Calculated properties

r²SCAN gives an O atom (bonded to 2 In and 1 Ga; 3.88 Å from the defect) at an O vacancy holding one H (charge -1; as H on metal; the missing O was bonded to 3 Ga; nearest metals Ga at 1.6 Å, In at 2.2 Å, Ga at 2.3 Å, Ga at 2.9 Å and Ga at 3.4 Å) in amorphous In-Ga mixed oxide with a molar In-to-Ga ratio of 1:2 (remark: not checked against measurements; a learned potential made the glass; metals trap two of the electrons, and in HSE06 such forms are almost never as stable as charge +1; without the cell's charged background, about 0.2 eV higher per unit of positive charge; with the core hole its sign may differ) an initial-state O 1s binding energy relative to the average for oxygen in the defect-free film of -0.42 eV and an initial-state ΔBE(O 1s) vs. the same atom without the defect of -0.26 eV.
r²SCAN predicts that N on O's site in rutile GeO2 in P42/mnm (net spin 1 μB at charge 0 and 0 μB at charge -1) (remark: such barriers missed their lab check, and real ones can be far lower) has a classical electron capture barrier at charge 0 from the configuration coordinate diagram of 0.00 eV, an Eb (Marcus), electron capture, q = 0 of 0.00 eV and a ΔEb for h⁺ capture (Marcus), initial charge state -1 of 0.02 eV.
B3LYP-D4/C-PCM gives the transition state for hydrolytic cleavage of the W-O bond of the WO₂(OH)-OWO₂OH cluster of WO₃ under acid attack by H₃O⁺ in water (1 further explicit water, etchant at 1 mol/L, hydrolysis; at this point: W-O breaks) a W–O distance to the leaving group of 2.656 angstrom and an absolute value of the imaginary frequency of 42 cm⁻¹.
ωB97X-D3(BJ) gives the reactant complex of the gas-phase protolysis Sc(Me-amd)Cp2 + CH3OH → Sc(CH3O)Cp2 + HMe-amd (singlet; HMe-amd: N,N'-dimethylacetamidine, Me-amd: N,N'-dimethylacetamidinate) a Sc–N separation for the bond that undergoes scission in the reaction of 2.19 angstrom, a Sc-N Mayer bond order (bond broken by the reaction) of 1.08, a H–O separation for the bond that undergoes scission in the reaction of 0.97 angstrom, a H-O Mayer bond order (bond broken by the reaction) of 0.93, a r_Sc–O (bond formed during the reaction) of 4.38 angstrom and a Mayer bond order for the scandium–oxygen bond established in the course of the reaction of 0.00.